r2SCAN gives NiAu2Sn2 (I41/amd) a mean Bader charge on nickel atoms of -0.17 e, a mean Bader charge on gold atoms of -0.58 e and a mean Bader charge on tin atoms of 0.66 e.
r2SCAN predicts that SrLaMg (I4mm) has a mean Bader charge on strontium atoms of 0.99 e, a mean Bader charge on lanthanum atoms of 0.02 e and a mean Bader charge on magnesium atoms of -1.01 e.
r2SCAN+rVV10 predicts that lead sesquioxide (Cmcm) has a mean Bader charge on lead atoms of 1.73 e and a mean Bader charge on oxygen atoms of -1.15 e.
r2SCAN predicts that YScZn4 (P6/mmm) has a mean Bader charge on yttrium atoms of 1.69 e, a mean Bader charge on scandium atoms of 1.51 e and a mean Bader charge on zinc atoms of -0.80 e.
r2SCAN+U gives KPb2UBr8 (P2/m) a mean Bader charge on potassium atoms of 0.85 e, a mean Bader charge on lead atoms of 1.24 e, a mean Bader charge on uranium atoms of 2.04 e and a mean Bader charge on bromine atoms of -0.67 e.
r2SCAN predicts that Ca2HfPt7As3 (I-4m2) has a mean Bader charge on calcium atoms of 1.46 e, a mean Bader charge on hafnium atoms of 2.03 e, a mean Bader charge on platinum atoms of -0.66 e and a mean Bader charge on arsenic atoms of -0.11 e.
r2SCAN predicts that NiCuAl2 (Fm-3m) has a mean Bader charge on nickel atoms of -2.02 e, a mean Bader charge on copper atoms of -1.40 e and a mean Bader charge on aluminum atoms of 1.71 e.
r2SCAN predicts that TaFeCoGa (F-43m) has a mean Bader charge on tantalum atoms of 1.03 e, a mean Bader charge on iron atoms of -0.46 e, a mean Bader charge on cobalt atoms of -0.57 e and a mean Bader charge on gallium atoms of 0.00 e.